{"formula": "Sn2LiNaCl6", "sg": "R3", "xc": "MS0", "hole effective mass (harmonic mean over directions) [m₀]": 1.950}
{"formula": "TlCdP3O6", "sg": "R3", "xc": "GGA-PBEsol", "remark": "doubtful", "hole effective mass (harmonic mean over directions) [m₀]": 1.538}
{"formula": "Li2InBS4", "sg": "I-4", "xc": "LDA", "remark": "doubtful", "hole effective mass (harmonic mean over directions) [m₀]": 1.139}
{"formula": "CsPN2", "sg": "Fd-3m", "xc": "vdW-DF-cx", "remark": "doubtful", "hole effective mass (harmonic mean over directions) [m₀]": 0.663}
{"formula": "In2Sc3Lu2N7", "sg": "R3m", "xc": "r²SCAN", "hole effective mass (harmonic mean over directions) [m₀]": 0.437}
{"formula": "TiAl2CaO6", "sg": "R-3", "xc": "GGA-PBEsol", "remark": "doubtful", "hole effective mass (harmonic mean over directions) [m₀]": 1.002}
{"formula": "Cd4S3Te", "sg": "Pmn21", "xc": "GGA-PBEsol", "hole effective mass (harmonic mean over directions) [m₀]": 0.271, "Hill shear modulus [GPa]": 16.05, "Young's modulus E in the Hill approximation [GPa]": 43.88, "highest Gamma-point phonon wavenumber of the calculated cell [cm⁻¹]": 284.0, "VRH Poisson's ratio": 0.367, "aggregate compressional wave velocity VP [km s⁻¹]": 3.829}
{"formula": "Ga3AlSe6", "sg": "Cm", "xc": "HSE", "hole effective mass (harmonic mean over directions) [m₀]": 0.510, "ΔE_mix vs. I41md Ga2Se3 and I41md Al2Se3 [meV atom⁻¹]": 0.792}
{"formula": "AlGa4YAs6", "sg": "P3m1", "xc": "r²SCAN+D3(BJ)", "hole effective mass (harmonic mean over directions) [m₀]": 0.263}
{"formula": "yttrium monoaluminate (YAlO3)", "sg": "P3m1", "xc": "GGA-PBEsol", "hole effective mass (harmonic mean over directions) [m₀]": 1.289, "Hill shear modulus [GPa]": 36.90, "Young's modulus E in the Hill approximation [GPa]": 98.52, "elastic tensor component C11 [GPa]": 265.2, "elastic tensor component C12 [GPa]": 130.8}
{"formula": "AlGaSc2N4", "sg": "P4mm", "xc": "GGA-PBEsol", "remark": "doubtful: the gap is so narrow that the bands may be inverted", "hole effective mass (harmonic mean over directions) [m₀]": 0.363}
{"formula": "Zn4CdTe5", "sg": "R3m", "xc": "r²SCAN+SOC", "hole effective mass (harmonic mean over directions) [m₀]": 0.237}
{"formula": "AlFe4VSi2", "sg": "R-3m", "xc": "vdW-DF3-opt2", "hole effective mass (harmonic mean over directions) [m₀]": 0.354}
{"formula": "NiO2F2", "sg": "P-1", "xc": "rVV10", "remark": "doubtful", "hole effective mass (harmonic mean over directions) [m₀]": 4.250}
{"formula": "AlAgSiTe2Se2", "sg": "C2", "xc": "r²SCAN+D4", "remark": "doubtful", "hole effective mass (harmonic mean over directions) [m₀]": 0.830}
{"formula": "BiMgTlBr6", "sg": "P312", "xc": "LDA", "hole effective mass (harmonic mean over directions) [m₀]": 2.106, "Hill shear modulus [GPa]": 6.58, "Young's modulus E in the Hill approximation [GPa]": 17.97, "elastic tensor component C11 [GPa]": 39.67, "elastic tensor component C12 [GPa]": 25.65}